1. TeS2 [R-3m], -3% biaxial strain in the (0001) plane: PET-OMAD-S+D3(BJ) (machine-learned potential) (remark: doubtful: it relaxed to a cell whose proportions differ from the given one's by over 8%) atomic volume 21.7 Å³ per atom
2. MoPt2Au2 [P-3m1], +1% uniaxial strain along [1-100]: vdW-DF3-opt1 atomic volume 16.1 Å³ per atom